First-principles data

According to PBEsol, a Ni substitutional in hcp cobalt (P63/mmc) (1 in 36) has an energy of substitution of -0.05 eV.
According to MACE-MPA-0 (machine-learned potential), a Pd dopant on a Ni site (site 2 of 3) in Al2Cu3Ni3 (P-4m2) (1 in 12) has an energy of substitution of -0.22 eV.
At the PBE level, a P dopant on a S site in HfSSe (P3m1) (under +1.5% of biaxial strain in the (0001) plane, 1 in 9) (remark: doubtful: it includes the strain energy of another functional's geometry) shows an energy of substitution of 2.41 eV.
At the PBEsol level, Br substituting for S in beta-HgS (F-43m) (1 in 16) shows an energy of substitution of -0.30 eV.
At the WC level, Zn substituting for Pd in Ag4PdCuSn2 (Pm) (1 in 4) (remark: doubtful: it includes the strain energy of another functional's geometry) shows an energy of substitution of 0.72 eV.
At the MACE-MPA-0 (machine-learned potential) level, a Ga dopant on a Zn site (site 1 of 2) in ZnMg2O3 (P3m1) (1 in 6) shows an energy of substitution of -0.11 eV.
At the PBE+D3(BJ) level, a Ga dopant on a Ge site in chalcopyrite CaGeN2 (1 in 8) (remark: doubtful: it includes the strain energy of another functional's geometry) shows an energy of substitution of 1.28 eV.
At the LDA level, a Br dopant on a Te site in Sn2S2SeTe (P3m1) (under -2% of biaxial strain in the (0001) plane (on the ordered crystal's own axes), 1 in 4) shows an energy of substitution of -1.43 eV.
According to LDA, Bi substituting for Ge (site 8 of 13) in SnGe13Si2 (P3m1) (1 in 39) (remark: doubtful) has an energy of substitution of 1.37 eV.
At the r2SCAN level, B substituting for Si in diamond cubic Si (Fd-3m) (1 in 32) (remark: doubtful: it includes the strain energy of another functional's geometry) shows an energy of substitution of 0.74 eV.
At the vdW-DF-C09 level, a Si dopant on a C site in Y2CH2 (P-3m1) (1 in 6) (remark: doubtful: it includes the strain energy of another functional's geometry) shows an energy of substitution of 0.86 eV.
At the r2SCAN+D3(BJ)-ATM level, a B dopant on a Ge site in Th2SiGeO8 (I-4m2) (1 in 4) (remark: doubtful: it includes the strain energy of another functional's geometry) shows an energy of substitution of 0.95 eV.
According to rVV10, an In dopant on a Ti site in 1T-titanium diselenide (1 in 9) has an energy of substitution of 2.98 eV.
According to PBEsol, As substituting for Si (site 8 of 10) in Sn2GeSi5 (Cm) (1 in 30) (remark: doubtful) has an energy of substitution of 0.19 eV.
According to TPSS, a Zr dopant on a Hf site in HfTiCN (R3m) (1 in 7) (remark: doubtful: it includes the strain energy of another functional's geometry) has an energy of substitution of 0.19 eV.
At the PBEsol level, a Li dopant on a Mg site (site 1 of 2) in ZnMgO2 (Pmmm) (1 in 12) shows an energy of substitution of 2.74 eV.
At the r2SCAN level, Au substituting for Rh in YRh2Si2 (I4/mmm) (1 in 10) shows an energy of substitution of 1.90 eV.
According to PET-OMat-S (machine-learned potential), a Mn dopant on a Fe site in full-Heusler AlFeCo2 (1 in 8) has an energy of substitution of -0.11 eV.
According to PBE, N substituting for O in IrO2 (P42/mnm) (1 in 16) has an energy of substitution of 1.58 eV.
At the MACE-MPA-0 (machine-learned potential) level, a Ge dopant on a Si site in malayaite (SnCaSiO5) (1 in 4) shows an energy of substitution of 3.37 eV.
According to PBE, a P dopant on a C site (site 1 of 2) in Si3C2Ge (P21) (1 in 8) (remark: doubtful: it includes the strain energy of another functional's geometry) has an energy of substitution of 0.31 eV.
According to PBE, a Cl dopant on a Se site in Cu2BaSe2 (I4/mmm) (1 in 10) has an energy of substitution of 0.25 eV.
At the SevenNet-0 (machine-learned potential) level, a P dopant on an O site (site 4 of 4) in ZnMg7O8 (P2/m) (1 in 16) shows an energy of substitution of 8.41 eV.
At the PET-MAD-S 1.6 (machine-learned potential) level, a Li dopant on a Mg site in In3Mg (Pm-3m) (1 in 8) shows an energy of substitution of -0.54 eV.